Simulation summary

DFT (PBEsol) run on Cu (Fm-3m), ordered alloy with Zn on 1 of 16 Cu sites, neutral Cu15Zn cell of symmetry Im-3m, in tension along [110], other stresses relaxed (remark: not checked against measurements; earlier instabilities weren't tested) finished: ideal tensile strength (first peak of the true stress) = 5.39 GPa, engineering tensile strain at the peak stress = 7.5 %, change in the ideal tensile strength from the pure host's = -5.1 %